Computed values

[ωB97X-D3(BJ)] MoCl4 + PH3 → Mo(PH2)Cl3 + HCl protolysis transition state in the gas phase, S = 1 pathway: Mo-Cl distance (breaking bond) = 2.62 Å, Mo-Cl Mayer bond order (breaking bond) = 0.53, H-P distance (breaking bond) = 1.70 Å, H-P Mayer bond order (breaking bond) = 0.45, Mo-P distance (forming bond) = 2.44 Å, Mo-P Mayer bond order (forming bond) = 0.96